Calculated properties

r²SCAN+rVV10 with HSE06 band edges run on Ge4Se3S in P-1, interstitial Ru, an ordered alloy (remark: a lower state may be missing; less sure for a partly filled d or f shell; a charge may not be stable) finished: (-/2-) thermodynamic transition level above the valence band edge = 0.83 eV, (-/2-) thermodynamic transition level below the conduction band edge = 0.63 eV
r²SCAN+rVV10 run on Q³ α-cristobalite SiO₂(101) surface (4.9 SiOH nm⁻²), band of the Si-O stretch of OH bonded to Si (2 modes per cell) at the reacting site before the step Hf-O-H* + SiCl4 → Hf-O-SiCl3* + HCl (earlier: HfCl4 binds at O-H and loses Cl as HCl, then H2O replaces the grafted group's Cl with OH, releasing HCl (three times)), 1.6 nm² cell (remark: not checked against measurements) finished: IR intensity per cell with the field normal to the surface = 110 km/mol
rev-vdW-DF2 run on hydroxylated monoclinic ZrO₂(-111) slab carrying 4.5 bridging OH groups per square nanometer, band of the Zr-O stretch of OH bonded to Hf and Zr (one mode per cell) at the reacting site after the step O-HfCl3* + H2O → O-HfCl2(OH)* + HCl (earlier: HfCl4 binds at O-H and loses Cl as HCl), 1.3 nm² cell (remark: such values missed their lab check in r2SCAN+rVV10; the product may have lower forms; less sure, as it couples to atoms that were held) finished: ν̃_harm = 392 cm⁻¹
DD-RSH-CAM run on tetragonal zirconium(IV) silicate in No. 141, Nb atom occupying a Zr lattice site (Nb_{Zr}) (remark: this method missed its lab check) finished: maximum stable charge state = 1 e
r²SCAN on HSE06 geometries run on magnesium monoxide, Hg atom occupying a Mg lattice site (Hg_{Mg}), charge +1, spin 1/2, about D4h symmetry, nucleus: Hg with 6 O at 2.17 to 2.29 Å, part of the defect and with the most spin (remark: the isotropic part lacks core polarization) finished: ¹⁹⁹Hg isotropic hyperfine parameter a = -1289 MHz, anisotropic ¹⁹⁹Hg hyperfine constant b (A∥ = a + 2b) = -134 MHz
r²SCAN run on a-GaZnO (Ga:Zn = 1:1), O atom (bonded to 2 Ga and 2 Zn; 3.76 Å from the defect) at interstitial H (charge +1; as a hydroxyl; nearest metals Zn at 2.2 Å, Ga at 2.3 Å, Zn at 2.4 Å, Zn at 2.6 Å and Ga at 2.6 Å) (remark: not checked against measurements; a learned potential made the glass; without the cell's charged background, about 0.2 eV higher per unit of positive charge; with the core hole its sign may differ) finished: initial-state ΔBE(O 1s) vs. the O mean in the defect-free film = 0.61 eV, O 1s BE shift (initial state only, same atom, defective minus pristine) = 0.14 eV
r²SCAN with half a core hole run on a-InZnO (In:Zn = 2:1), O atom (of a hydroxyl; neighbours In at 2.07 Å (which has 5 O), In at 2.15 Å (6 O); H at 0.989 Å; 0.99 Å from the defect) at interstitial H (charge +1; as a hydroxyl; nearest metals Zn at 2.4 Å, In at 2.6 Å, In at 2.7 Å, In at 2.7 Å and Zn at 3.0 Å), 1 eV broadening, energy scale calibrated to ZnO's measured peak (remark: not checked against measurements; a learned potential made the glass; includes a lasting rearrangement of the glass) finished: absolute height of the 1st of 2 peaks in the oxygen K-edge absorption spectrum = 0.83 Mb, X-ray absorption cross-section σ at the 2nd of 2 O K-edge peaks = 1.35 Mb
harmonic transition-state theory on RPBE//rev-vdW-DF2 run on H-abstraction step of adsorbed Mo((CH₃)₃CN)2(N(CH₃)₂)2 on Mo(321) at an O areal density of 7.8 nm⁻², yielding Mo(CH₃C(CH₂)(CH₃)N)((CH₃)₃CN)(N(CH₃)₂)2* and H*, 1.67 nm² cell (remark: the layer rearranges into a higher form than its reference, and a lower one may exist; may be too fast, as any rise to the separated fragments isn't counted) finished: log10 of the probability of reaction per impinging gas molecule at 300 °C, provided the layer does not block it = -31.4
TASK run on V_O–N complex near the o-Hf₀.₅Zr₀.₅O₂(100)/a-SiO₂ interface, 0.7 Å into the orthorhombic Hf0.5Zr0.5O2 from interface 1 (remark: one site in one model; a metastable level in HSE06; the defect moves or rebonds away from this site; includes a wider rearrangement of the stack; the same calculation in HSE06 missed its lab check) finished: Fermi energy, from the orthorhombic Hf₀.₅Zr₀.₅O₂ VBM, at which charge states +3 and +2 are equally stable = 1.77 eV
r²SCAN run on cubic diamond (carbon), interstitial vanadium atom, in the lowest form on its migration path (remark: this method missed its lab check) finished: V_rel (q = +1, EF = VBM) = 18.6 Å³, relaxation volume in charge state +1 with the Fermi level at the conduction band minimum = 19.4 Å³
scalar-relativistic ωB97M-V run on an isolated pair of neutral Hf and Hg atoms, lowest electronic state found, spin-unrestricted (remark: unlike r2SCAN's) finished: excess of α over β electrons at an interatomic distance of 0.6 Å = 0.00, excess of α over β electrons at an interatomic distance of 0.7 Å = 0.00, excess of α over β electrons at an interatomic distance of 0.9 Å = 2, excess of α over β electrons at an interatomic distance of 1.8 Å = 2, excess of α over β electrons at an interatomic distance of 2 Å = 2
PBEsol ΔSCF on r²SCAN+rVV10 geometries run on pristine β-Ga₂O₃(010), I atom (bonded to 2 Ga of the surface) of reacted SiH2I2 (split into SiH2 (on O) and 2 × I (on Ga)), coverage 0.73 per nm² (remark: its lab check passed, but had no case like this; the surface is metastable, as it has a lower form; other products may be lower) finished: EB(I 3d5/2) (adsorbate-free surface E_vac = 0, calibrated to one experimental line) = 626.16 eV
binary-encounter-Bethe (BEB) theory on Hartree-Fock orbitals with an ωB97M-V threshold run on gaseous SiH2(py), name: dihydrido(pyridine)silicon (remark: this method missed its lab check) finished: maximum total electron-impact ionization cross section = 16.5 Å²
GGA-PBEsol run on isolated Ru(ads) at step B (triangular microfacet) of Mg(0001) (remark: the adatom is metastable, as it's lower once it enters or rearranges the surface; functionals disagree on its spin) finished: adsorption energy difference between the foot of the step and the terrace (step minus terrace, negative if the step is favored) = -1.502 eV
DD-RSH-CAM run on tetragonal ordered In₀.₅Al₀.₅P in No. 115, Fe atom occupying an In lattice site (Fe_{In}) finished: dNN(Fe–P) at q = 0 = 2.42 Å, iron displacement from the lattice site in the 0 charge state = 0.00 Å, dNN(Fe–P) at q = -1 = 2.46 Å, iron displacement from the lattice site in the -1 charge state = 0.01 Å
r²SCAN run on amorphous In-Zn oxide (In:Zn = 1:1), O atom (bonded to 3 In and 2 Zn; 2.92 Å from the defect) at interstitial H (charge -1; as a hydroxyl; nearest metals Zn at 2.3 Å, Zn at 2.5 Å, In at 2.8 Å, Zn at 3.3 Å and In at 3.3 Å) (remark: such values missed their lab check; a learned potential made the glass; it may ionize in a larger cell; metals trap two of the electrons, and in HSE06 such forms are almost never as stable as charge +1) finished: ¹⁷O quadrupole coupling C_Q (eQV_zz/h) = 1.06 MHz, quadrupolar asymmetry = 0.37
HSE run on polar orthorhombic (Pca21) Hf0.5Zr0.5O2 with Pr on 6.25% of the cation sites and compensating vacancies on 1.56% of the O sites, stress-free, one quasi-random Hf15Zr15Pr2O63 cell (remark: not checked against measurements; 4f levels left out) finished: theoretical band gap (counting any defect levels) = 4.98 eV
ωB97M-V/C-PCM//B3LYP-D4 run on wet-etch step in which aqueous F⁻ breaks the Si-O bond of the SiO₂ cluster model SiF₃-OSi(OH)₃, 6 further explicit waters, etchant at 1 mol/L, associative path (remark: this method missed its lab check; in ωB97M-V/SMD it lies below a neighboring minimum, so is no barrier from that side) finished: G_rel of the 3rd TS (H transfer, T = 25 °C, zero at separated reactants) = -25.8 kJ/mol, ΔG(isolated reactants → H-transfer TS4) at 25 °C = -26.2 kJ/mol
HSE06 on r²SCAN geometries run on amorphous InGaZnO4 (cooled at 3 K/ps), Ga atom (neighbours O at 1.80, 1.84 and 1.91 Å; H at 1.59 Å; nearest metal Ga at 3.02 Å; 1.59 Å from the defect) at an O vacancy with one H 3.4 Å away (charge -1; as H on metal; the missing O was bonded to 2 Ga and 2 Zn; the metals nearest to the vacant site are Zn at 1.3 Å, Zn at 1.6 Å, Ga at 2.3 Å, In at 2.8 Å and Ga at 3.2 Å) (remark: such values missed their lab check; a learned potential made the glass; it may ionize in a larger cell; metals trap two of the electrons, and in HSE06 such forms are almost never as stable as charge +1) finished: ⁷¹Ga C_Q = 20.9 MHz, quadrupolar asymmetry = 0.49
r²SCAN ΔSCF on HSE06 geometries run on monoclinic HfO2(001) on amorphous SiO2, O atom (bonded to 2 Si at 1.64 to 1.66 Å and 1 Hf at 2.64 Å; 3.7 Å from the defect's centre; 1.1 Å into the amorphous SiO2 from the interface) at an O vacancy with added 2 H (charge 0; 0.3 Å into the amorphous SiO2 from the interface) in a stack (remark: atoms' shifts narrowly missed their lab check; one small model of the interface; atoms move off their sites; includes this model's interface dipole) finished: ΔEB(O 1s) relative to the average inside defect-free monoclinic HfO₂ = 2.06 eV
HSE run on corundum (aluminum(III) oxide), Ca–Cu defect pair (Ca_{Al}–Cuᵢ), charge +2, spin 1, about C1 symmetry, nucleus: Al with 6 O at 1.80 to 1.99 Å and 1 Cu at 2.27 Å, 2.27 Å from the atom with the most spin (remark: the isotropic part lacks core polarization) finished: aluminum-27 A-tensor principal value closest to zero = -4.60 MHz, principal ²⁷Al hyperfine coupling of second-largest magnitude = -6.48 MHz, largest-magnitude principal value of the ²⁷Al hyperfine tensor = -6.56 MHz
HSE run on m-hafnium(IV) oxide, Sr–Ta defect pair (Sr_{Hf}–Ta_{Hf}), in its lowest form at each charge (remark: the supercell may bias an open shell's anisotropy; its two charges lie on unlike sites or axes; not checked against measurements) finished: defect level E(0/-1) − Ev, hydrostatic strain with ΔV/V₀ = -1.5% = 0.938 eV, defect level E(0/-1) − Ev, hydrostatic strain with ΔV/V₀ = +1.5% = 0.952 eV, thermodynamic transition level ε(0/-1) relative to the valence band maximum under -2% biaxial strain in the (001) plane = 1.049 eV, thermodynamic transition level ε(0/-1) relative to the valence band maximum under +2% biaxial strain in the (001) plane = 0.836 eV, (0/-1) charge transition level above the VBM at -1% strain under uniaxial stress along [100] = 1.005 eV, (0/-1) charge transition level above the VBM at +1% strain under uniaxial stress along [100] = 0.856 eV
PBEsol ΔSCF on r²SCAN+rVV10 geometries run on hydroxylated ZnO(10-10) surface of wurtzite with 3.0 terminal OH, 3.0 bridging OH and 3.0 H₂O molecules per nm², O atom (in C4H10AlO; bonded to C and Al; accepting an H bond from O) of the adsorbed product of the step O-H* + AlMe2(OiPr) → O-AlMe(OiPr)* + CH4, coverage 0.75 per nm² (remark: not checked against measurements; the product may have lower forms) finished: ΔBE(O 1s) vs. O bonded to C and Al in AlMe2(OiPr)(g) = -1.05 eV
ωB97M-V//r²SCAN+rVV10 run on bare hexagonal La2O3(0001), reaction La* + 3 HCl(g) + 2 NH3(g) → La vacancy holding 3 H + LaCl3(NH3)2(g) at a top La atom (originally bonded to 6 O), 1.20 nm² cell (remark: not checked against measurements) finished: overall reaction energy, normalised to the number of atoms removed = -3.27 eV
optB86b-vdW on r²SCAN geometries run on cubic nickel monoaluminide in No. 221, vacancy-assisted Hf migration, starting from Hf on Ni's site and a vacancy of Ni, whose lowest pair has Hf moved to Al's site, rich limits set by the pure elements or spontaneous vacancies, ignoring other compounds (remark: the same calculation in r2SCAN missed its lab check; an upper bound; diffusion in real samples may be far faster) finished: activation energy for diffusion including vacancy formation in the nickel-rich limit = 3.22 eV, activation energy for diffusion including vacancy formation in the aluminum-rich limit = 2.16 eV
r²SCAN + transition-state theory run on H-occupied O vacancy in amorphous In-Ge oxide with In:Ge = 5:1, mean over sites (remark: a learned potential made the glass; not checked against measurements; in r2SCAN it would probably ionise first at some sites) finished: lg(k/s⁻¹) at 100 °C of the lowest-barrier reaction turning metal-bound H into hydroxyl, q = +1 = 0.0, lg(k/s⁻¹) at 250 °C of the lowest-barrier reaction turning metal-bound H into hydroxyl, q = +1 = 3.8, lg(k/s⁻¹) at 400 °C of the lowest-barrier reaction turning metal-bound H into hydroxyl, q = +1 = 5.9
rev-vdW-DF2 run on the reaction Al(CH3)2Cl* → Al(CH3)Cl* + CH3* on Al-terminated RuAl(100) precovered with 2.5 Me-amd per nm², 1.61 nm² cell, Me-amd: N,N'-dimethylacetamidinate (remark: this method missed its lab check on clean surfaces' barriers; the layer rearranges into a higher form than its reference, and a lower one may exist; any barrier to entering the layer is left out) finished: transition-state energy referenced to the vapour-phase reactant = -0.54 eV
HSE run on ordered Hf₀.₅Zr₀.₅O₂ in No. 7, Y–vacancy defect pair (Y_{Hf}–v_{O}), polar orthorhombic phase, Hf and Zr in alternate (001) planes, charge 0, spin 1/2, on the O site with 2 Hf and 1 Zr at a mean 2.11 Å, about C1 symmetry, nucleus: Hf with 6 O at 2.02 to 2.22 Å, 3.6 Å from the atom with the most spin (remark: the isotropic part lacks core polarization) finished: ¹⁷⁷Hf Fermi contact hyperfine interaction = 54.1 MHz, axial part (A∥ − A_iso)/2 of the ¹⁷⁷Hf hyperfine tensor = 7.90 MHz
RPBE run on Se at the coincidence interface of Cu(111) with bcc Ta(110), one solute atom per 0.78 nm², matched at 14:10 surface cells, rotated by 10.2°, Ta strained by 3.1% and -2.7% (remark: the same calculation in r2SCAN missed its lab check; an idealized interface, with no sites tried inside the Ta; the conductor would break within itself first) finished: Rice-Wang embrittlement energy per solute atom, signed negative for embrittlers and positive for cohesion enhancers, solute ending up on the Cu fracture surface = -1.13 eV
HSE run on aluminium nitride, Pt atom occupying an Al lattice site (Pt_{Al}), charge 0, spin 3/2, about C3v symmetry, nucleus: N with 4 Al at 1.88 to 1.90 Å, 4.8 Å from the atom with the most spin, mean of 9 alike finished: ¹⁴N principal hyperfine coupling constant (smallest in magnitude) = 0.48 MHz, principal component of A(¹⁴N) with the second-largest magnitude = 0.49 MHz, A(¹⁴N) principal value (largest in magnitude) = 1.24 MHz, core-polarization contribution to the ¹⁴N isotropic hyperfine coupling constant = -0.20 MHz
PBEsol ΔSCF on r²SCAN+rVV10 geometries run on clean (10-10)-oriented GaN surface, F atom (in F5W; bonded to W; F-W 1.83 Å; one of 3 alike) of the adsorbed product of the step WF6 → WF5* + F*, coverage 1.01 per nm² (remark: its lab check passed, but had no case like this; the product may have lower forms; less sure, as electrons probably drifted into a level that the hole pulls down) finished: EB(F 1s) (adsorbate-free surface E_vac = 0, calibrated to one experimental line) = 690.47 eV
PW6B95-D3(BJ)//ωB97X-D3(BJ) run on gas-phase oxidative addition RhCp + H2S → RhHCp(SH) (remark: the same calculation in ωB97M-V missed its lab check on activation energies; spin-contaminated) finished: singlet TS enthalpy relative to isolated reactants (T = 298 K) = -61.7 kJ/mol